Simulation summary

1. NaBa2AgBr6 [R3]: r²SCAN formation energy -2.0 eV/atom
2. OsOI2 [Immm]: HSE06+D3(BJ) volume 23 Å³/atom
3. Cd2MnTe3 [P63mc]: LDA (remark: not the ground state) largest spin moment on one atom 4.223 μB
4. MgYAuGa [F-43m]: r2SCAN+D3(BJ) density of states within about 0.2 eV of the Fermi level 0.279 states/eV per atom, mean Fermi velocity 9.686 10⁵ m/s, Drude plasma energy (mean over directions) 5.971 eV, resistivity times mean free path, ρλ (mean over directions) 13.83 10⁻¹⁶ Ω m²